First-principles data

## ZnO adsorbed on the Mo(110) surface
rev-vdW-DF2 results
remark: some starts fell apart, so it may be short-lived
shortest bond from adsorbate Zn to surface Mo: 2.54 Å
shortest bond from adsorbate O to surface Mo: 1.80 Å
Zn-O bond length within the adsorbate: 2.04 Å